Computed values

Formula & System & Method & Remark & Initial-state term of ΔEB(Mo 3d5/2) relative to Mo attached to 6 F in MoF6 gas [eV] \\
\hline
hydroxylated β-Ga2O3(010) (5.8 terminal OH/nm², 5.8 bridging OH/nm²) & Mo atom (bonded to 6 F, and to O of the surface) of intact adsorbed MoF6, coverage = 0.73/nm2 & r²SCAN ΔSCF on r²SCAN+rVV10 geometries & not checked against measurements; at best metastable, as a reacted form is lower; a bond of the surface opens; less sure for a transition metal in a compound & -0.99 \\